{"compound": "monoclinic Co2Lu3Mg3Y", "space_group": "Pm, No. 6", "method": "AM05", "remark": "doubtful: it includes the strain energy of another functional's geometry", "ΔH_mix relative to Mg3Y4Co2 (P2/m) and Mg3Lu4Co2 (P2/m) [meV per atom]": 4.762}